Computed values

With r²SCAN, we obtain for a Zn atom (bonded to 4 O; 3.39 Å from the defect) at an O vacancy (charge +2; the missing O was bonded to 2 In and 1 Zn; nearest metals In at 2.4 Å, In at 2.4 Å, Zn at 2.7 Å, Zn at 3.0 Å and Zn at 3.4 Å) in a-In-Zn-O (cation ratio In:Zn = 1:3) (remark: not checked against measurements; a learned potential made the glass; without the cell's charged background, about 0.2 eV higher per unit of positive charge; with the core hole its sign may differ) an initial-state Zn 1s binding-energy shift (relative to its element's mean in the defect-free film) of -0.13 eV and an initial-state Zn 1s binding-energy shift (relative to the same atom without the defect) of -0.06 eV.
Calculations on a Zn atom (bonded to 4 O; 3.24 Å from the defect) at an O vacancy (charge +2; the missing O was bonded to 1 Ga and 2 Zn; nearest metals Zn at 1.7 Å, Ga at 2.6 Å, Zn at 3.1 Å, Zn at 3.2 Å and Ga at 3.3 Å) in amorphous Ga-Zn oxide (Ga:Zn = 1:2) with r²SCAN (remark: not checked against measurements; a learned potential made the glass; without the cell's charged background, about 0.2 eV higher per unit of positive charge; with the core hole its sign may differ) yield an initial-state Zn 1s binding-energy shift (relative to its element's mean in the defect-free film) of -0.64 eV and an initial-state Zn 1s binding-energy shift (relative to the same atom without the defect) of -0.23 eV.
Calculations on a Zn atom (bonded to 4 O; 3.38 Å from the defect) at interstitial H (charge +1; as a hydroxyl; nearest metals Zn at 2.4 Å, Zn at 2.5 Å, Zn at 2.6 Å, Zn at 2.8 Å and Zn at 2.8 Å) in a-Ga-Zn-O (cation ratio Ga:Zn = 1:5) with r²SCAN (remark: not checked against measurements; a learned potential made the glass; without the cell's charged background, about 0.2 eV higher per unit of positive charge; with the core hole its sign may differ) yield an initial-state Zn 1s binding-energy shift (relative to its element's mean in the defect-free film) of 0.18 eV and an initial-state Zn 1s binding-energy shift (relative to the same atom without the defect) of -0.04 eV.
Calculations on a Zn atom (bonded to 3 O; 3.62 Å from the defect) at an O vacancy holding one H (charge +1; as H on metal; the missing O was bonded to 2 Ga and 1 Zn; nearest metals Ga at 1.7 Å, Zn at 2.1 Å, Ga at 2.4 Å, Zn at 3.5 Å and Zn at 3.6 Å) in amorphous mixed oxide of indium, gallium and zinc in the atomic proportions 1:1:2 with r²SCAN (remark: not checked against measurements; a learned potential made the glass; without the cell's charged background, about 0.2 eV higher per unit of positive charge; with the core hole its sign may differ) yield an initial-state Zn 1s binding-energy shift (relative to its element's mean in the defect-free film) of 0.61 eV and an initial-state Zn 1s binding-energy shift (relative to the same atom without the defect) of 0.05 eV.
With r²SCAN, we obtain for a Zn atom (bonded to 4 O; 2.03 Å from the defect) at an O vacancy (charge +2; the missing O was bonded to 1 In and 2 Zn; nearest metals Zn at 2.0 Å, Zn at 2.1 Å, In at 2.3 Å, Zn at 3.2 Å and In at 3.6 Å) in a-In-Zn-O (cation ratio In:Zn = 5:1) (remark: not checked against measurements; a learned potential made the glass; without the cell's charged background, about 0.2 eV higher per unit of positive charge; with the core hole its sign may differ) an initial-state Zn 1s binding-energy shift (relative to its element's mean in the defect-free film) of 0.30 eV and an initial-state Zn 1s binding-energy shift (relative to the same atom without the defect) of 0.41 eV.
Calculations on a Zn atom (bonded to 4 O; 3.48 Å from the defect) at interstitial H (charge -1; as H on metal; nearest metals Zn at 1.5 Å, Zn at 1.8 Å, Zn at 1.9 Å, Zn at 2.9 Å and Zn at 3.4 Å) in amorphous In-Ga-Zn oxide (In:Ga:Zn = 2:1:3) with r²SCAN (remark: not checked against measurements; a learned potential made the glass; usually not the lowest form at this charge; includes a lasting rearrangement of the glass; without the cell's charged background, about 0.2 eV higher per unit of positive charge; with the core hole its sign may differ) yield an initial-state Zn 1s binding-energy shift (relative to its element's mean in the defect-free film) of 0.21 eV and an initial-state Zn 1s binding-energy shift (relative to the same atom without the defect) of 0.02 eV.
With r²SCAN, we obtain for a Zn atom (neighbours O at 1.93, 2.00 and 2.07 Å; H at 1.62 Å; nearest metal Zn at 2.57 Å; 1.62 Å from the defect) at an O vacancy holding one H (charge +1; as H on metal; the missing O was bonded to 4 Zn; nearest metals Zn at 1.9 Å, Zn at 2.0 Å, Zn at 2.1 Å, Zn at 3.1 Å and Zn at 3.1 Å) in amorphous In-Zn oxide (In:Zn = 1:5) (remark: not checked against measurements; a learned potential made the glass; without the cell's charged background, about 0.2 eV higher per unit of positive charge; with the core hole its sign may differ) an initial-state Zn 1s binding-energy shift (relative to its element's mean in the defect-free film) of 0.80 eV and an initial-state Zn 1s binding-energy shift (relative to the same atom without the defect) of 0.68 eV.
With r²SCAN, we obtain for a Zn atom (neighbours O at 1.93, 1.97 and 2.20 Å; H at 1.59 Å; nearest metal Zn at 2.78 Å; 1.59 Å from the defect) at an O vacancy with one H 2.2 Å away (charge -1; as H on metal; the missing O was bonded to 2 In and 1 Zn; the metals nearest to the vacant site are In at 1.6 Å, In at 1.8 Å, Zn at 2.3 Å, In at 3.2 Å and In at 3.3 Å) in amorphous In-Zn oxide (In:Zn = 1:1) (remark: not checked against measurements; a learned potential made the glass; the structure isn't a minimum in HSE06; it may ionize in a larger cell; metals trap two of the electrons, and in HSE06 such forms are almost never as stable as charge +1; without the cell's charged background, about 0.2 eV higher per unit of positive charge; with the core hole its sign may differ) an initial-state Zn 1s binding-energy shift (relative to its element's mean in the defect-free film) of 0.86 eV and an initial-state Zn 1s binding-energy shift (relative to the same atom without the defect) of 0.76 eV.
Calculations on a Zn atom (bonded to 6 O; 3.83 Å from the defect) at an O vacancy with one H 2.4 Å away (charge -1; as H on metal; the missing O was bonded to 3 In and 1 Ga; the metals nearest to the vacant site are Ga at 1.4 Å, In at 1.9 Å, In at 2.1 Å, In at 2.5 Å and Ga at 3.4 Å) in amorphous form of InGaZnO4 with r²SCAN (remark: not checked against measurements; a learned potential made the glass; it may ionize in a larger cell; metals trap two of the electrons, and in HSE06 such forms are almost never as stable as charge +1; without the cell's charged background, about 0.2 eV higher per unit of positive charge; with the core hole its sign may differ) yield an initial-state Zn 1s binding-energy shift (relative to its element's mean in the defect-free film) of -0.18 eV and an initial-state Zn 1s binding-energy shift (relative to the same atom without the defect) of 0.02 eV.
Calculations on a Zn atom (bonded to 4 O; 2.72 Å from the defect) at interstitial H (charge +1; as a hydroxyl; nearest metals Zn at 2.4 Å, Zn at 2.5 Å, Ga at 2.6 Å, Zn at 2.7 Å and Ga at 3.0 Å) in a-Ga-Zn-O (cation ratio Ga:Zn = 2:1) with r²SCAN (remark: not checked against measurements; a learned potential made the glass; includes a lasting rearrangement of the glass; without the cell's charged background, about 0.2 eV higher per unit of positive charge; with the core hole its sign may differ) yield an initial-state Zn 1s binding-energy shift (relative to its element's mean in the defect-free film) of -0.18 eV and an initial-state Zn 1s binding-energy shift (relative to the same atom without the defect) of 0.09 eV.
With r²SCAN, we obtain for a Zn atom (bonded to 4 O; 3.58 Å from the defect) at interstitial H (charge -1; as H on metal; nearest metals Ga at 1.6 Å, Zn at 1.8 Å, Ga at 2.8 Å, Ga at 2.9 Å and In at 3.1 Å) in amorphous In-Ga-Zn oxide (In:Ga:Zn = 1:4:1) (remark: not checked against measurements; a learned potential made the glass; usually not the lowest form at this charge; includes a lasting rearrangement of the glass; without the cell's charged background, about 0.2 eV higher per unit of positive charge; with the core hole its sign may differ) an initial-state Zn 1s binding-energy shift (relative to its element's mean in the defect-free film) of 0.01 eV and an initial-state Zn 1s binding-energy shift (relative to the same atom without the defect) of -0.21 eV.
With r²SCAN, we obtain for a Zn atom (bonded to 4 O; 3.48 Å from the defect) at an O vacancy (charge +2; the missing O was bonded to 4 In; nearest metals In at 2.4 Å, In at 2.5 Å, In at 2.5 Å, In at 2.7 Å and Zn at 3.5 Å) in a-In-Zn-O (cation ratio In:Zn = 2:1) (remark: not checked against measurements; a learned potential made the glass; without the cell's charged background, about 0.2 eV higher per unit of positive charge; with the core hole its sign may differ) an initial-state Zn 1s binding-energy shift (relative to its element's mean in the defect-free film) of 0.05 eV and an initial-state Zn 1s binding-energy shift (relative to the same atom without the defect) of 0.09 eV.
With r²SCAN, we obtain for a Zn atom (bonded to 4 O; to 5 O without the defect; 2.44 Å from the defect) at an O vacancy (charge 0; the missing O was bonded to 2 In and 2 Zn; nearest metals In at 1.7 Å, Zn at 2.1 Å, Zn at 2.4 Å, In at 2.6 Å and Zn at 3.2 Å) in a-In-Zn-O (cation ratio In:Zn = 1:2) (remark: not checked against measurements; a learned potential made the glass; it may ionize in a larger cell; with the core hole its sign may differ) an initial-state Zn 1s binding-energy shift (relative to its element's mean in the defect-free film) of 0.40 eV and an initial-state Zn 1s binding-energy shift (relative to the same atom without the defect) of 0.58 eV.
With r²SCAN, we obtain for a Zn atom (bonded to 4 O; to 5 O without the defect; 2.52 Å from the defect) at an O vacancy (charge +2; the missing O was bonded to 2 Ga and 1 Zn; nearest metals Ga at 2.0 Å, Zn at 2.5 Å, Zn at 3.1 Å, Ga at 3.2 Å and Zn at 3.4 Å) in amorphous mixed oxide of indium, gallium and zinc in the atomic proportions 1:3:6 (remark: not checked against measurements; a learned potential made the glass; includes a lasting rearrangement of the glass; without the cell's charged background, about 0.2 eV higher per unit of positive charge; with the core hole its sign may differ) an initial-state Zn 1s binding-energy shift (relative to its element's mean in the defect-free film) of 0.12 eV and an initial-state Zn 1s binding-energy shift (relative to the same atom without the defect) of 0.45 eV.
With r²SCAN, we obtain for a Zn atom (bonded to 5 O; to 6 O without the defect; 2.62 Å from the defect) at an O vacancy with one H 4.2 Å away (charge -1; as H on metal; the missing O was bonded to 1 In and 3 Zn; the metals nearest to the vacant site are Ga at 1.5 Å, In at 1.8 Å, Zn at 2.5 Å, Zn at 2.6 Å and Zn at 3.3 Å) in amorphous mixed oxide of indium, gallium and zinc in the atomic proportions 1:1:4 (remark: not checked against measurements; a learned potential made the glass; metals trap two of the electrons, and in HSE06 such forms are almost never as stable as charge +1; without the cell's charged background, about 0.2 eV higher per unit of positive charge; with the core hole its sign may differ) an initial-state Zn 1s binding-energy shift (relative to its element's mean in the defect-free film) of -0.15 eV and an initial-state Zn 1s binding-energy shift (relative to the same atom without the defect) of -0.15 eV.
Calculations on a Zn atom (bonded to 4 O; 2.21 Å from the defect) at an O vacancy holding two H (charge 0; as two H on metals; the missing O was bonded to 4 Zn; nearest metals Zn at 1.9 Å, Zn at 1.9 Å, Zn at 1.9 Å, Zn at 2.2 Å and Ga at 3.5 Å) in amorphous mixed oxide of indium, gallium and zinc in the atomic proportions 5:1:6 with r²SCAN (remark: not checked against measurements; a learned potential made the glass; with the core hole its sign may differ) yield an initial-state Zn 1s binding-energy shift (relative to its element's mean in the defect-free film) of 0.22 eV and an initial-state Zn 1s binding-energy shift (relative to the same atom without the defect) of 0.53 eV.